Compound & Space group & Functional & Electron mass (at 15° from the normal to the ab plane) [m_e] & Electron mass (at 15° from a) [m_e] & Electron mass (along b) [m_e] \\
\hline
Pr(SO4)(OH) & P2_1/c & DFT (r2SCAN) & 1.4 & 2.4 & 12 \\